Computed values

TaSbO4 [P-1]; r²SCAN; NN Ta–O separation: 1.86 Å; NN Sb–O separation: 1.97 Å